Crystal & Space group & Case & Theory & Thermopower at room temperature for electron doping of 10¹⁸ cm⁻³ within the constant scattering time approximation [μV/K] & Thermoelectric power from the band structure alone at a hole density of 10¹⁸ cm⁻³ and 300 K [μV/K] \\
\hline
Na3Pb2La3Se8 & No. 21 & temperature: 300, doping: 18 & a constant relaxation time in r2SCAN & -436 & 487 \\
PtI2 & No. 14 & temperature: 300, doping: 18 & a constant relaxation time in r2SCAN & -476 & 589 \\
SbAsTe3 & No. 164 & temperature: 300, doping: 18 & a constant relaxation time in r2SCAN & -478 & 470 \\
SrCaSn & No. 62 & temperature: 300, doping: 18 & a constant relaxation time in r2SCAN with spin-orbit coupling & -365 & 475 \\